Computed values

ilmenite CdTiO3 (R-3), (0001) surface; r2SCAN+rVV10; surface energy σ: 1.1 J/m2
Ba2CePtO6 (Fm-3m); HSE06; calculated E_gap: 3.2 eV